GGA-PBEsol run on Cr₆IrRh (Pm-3, No. 200) finished: density of states within about 0.4 eV of the Fermi level = 1.390 states/eV per atom, energy of mixing from Cr3Ir and Cr3Rh in the Pm-3n structure = -0.722 meV/atom